1. Tl2PaBr4Cl2 (space group C2/m): r2SCAN+rVV10 net magnetic moment μ 0.11 μ_B/atom
2. orthorhombic CrNi2Ir2 (space group Immm, no. 71): r²SCAN net magnetic moment μ 0.00 μ_B/atom
3. BaCaZn (space group I4mm): r²SCAN net magnetic moment μ 0.03 μ_B/atom
4. Pu2RuPt3Si4 (space group P-4m2): r²SCAN net magnetic moment μ 0.00 μ_B/atom
5. Ti4In5Al (space group P4/m): r²SCAN net magnetic moment μ 0.00 μ_B/atom
6. Tl2CdMnF6 (space group Fm-3m): r2SCAN+U net magnetic moment μ 0.00 μ_B/atom
7. orthorhombic FeZn (space group Pmma, no. 51): r²SCAN net magnetic moment μ 0.00 μ_B/atom
8. trigonal CoRuAsO6 (space group P-31c, no. 163): r2SCAN+U net magnetic moment μ 0.00 μ_B/atom
9. monoclinic K2La2PaSe6 (space group C2/m, no. 12): r2SCAN+rVV10 net magnetic moment μ 0.09 μ_B/atom
10. Fe5Si (space group P-3m1): r²SCAN net magnetic moment μ 2.08 μ_B/atom
11. Y3ScMg2 (space group P4/mmm): r²SCAN net magnetic moment μ 0.00 μ_B/atom
12. monoclinic PaHf2Se6 (space group C2/m, no. 12): r2SCAN+rVV10 net magnetic moment μ 0.10 μ_B/atom
13. tetragonal Ti2AuSn (space group P4/mmm, no. 123): r²SCAN net magnetic moment μ 0.00 μ_B/atom
14. orthorhombic K2Fe(SO4)F3 (space group Pbcn, no. 60): r2SCAN+U net magnetic moment μ 0.00 μ_B/atom
15. CrSe2 (space group P-3m1): r2SCAN+rVV10 net magnetic moment μ 0.77 μ_B/atom
16. La5Pb3C (space group P63/mcm): r²SCAN net magnetic moment μ 0.12 μ_B/atom